{"formula": "InCuO2", "sg": "R3m", "case": "uniaxial [11-20] strain of +0.75%", "xc": "DFT (PBE)", "near-Fermi-level density of states (DOS, window half-width ≈ 0.2 eV) [states/eV per atom]": 0.369, "⟨v_F⟩ [10⁵ m/s]": 1.699, "total energy per atom referenced to zero strain [meV per atom]": -0.347, "uniaxial stress σ (positive in tension) [GPa]": -0.540}